At the r²SCAN level, ScIn7 (P4/mmm) shows a net magnetic moment μ of 0.00 μB/atom.